{"compound": "BaCaPdAg", "space_group": "C2", "method": "PBEsol", "bulk modulus [GPa]": 37}
{"compound": "Ti3VN4", "space_group": "Pm-3m", "method": "PBEsol", "bulk modulus [GPa]": 308}
{"compound": "Ba2Au3Ge", "space_group": "Pmm2", "method": "PBEsol", "bulk modulus [GPa]": 52}
{"compound": "Zr6NbRh5", "space_group": "Immm", "method": "PET-OMat-S (machine-learned potential)", "bulk modulus [GPa]": 154}